Al4InP2Sb3 (Imm2) was studied in vdW-DF2, where its electron effective mass equals 0.05 m0.